DFT (LDA) run on Pt2Ni3Cu, (001) film, about 12 Å thick ({101} on the underlying tetragonal axes), with Ir for the outermost Ni finished: E_vac − EF = 5.9 eV
DFT-PBE run on orthorhombic CuS in Cmcm, (001) surface, 5.5 Å film finished: E_vac − EF = 5.3 eV